Ge4SSe2Te in Pm
functional: HSE06@PBE
calculated largest energy gap near the Fermi level: 1.046 eV
calculated E_gap (HOMO-LUMO): 1.046 eV